We ran r2SCAN on a substitutional silver impurity at the palladium site (AgPd) (site 3 of 4) in keithconnite (Pd20Te7) (1/20 substitution) and found that its substitutional energy is 0.4 eV.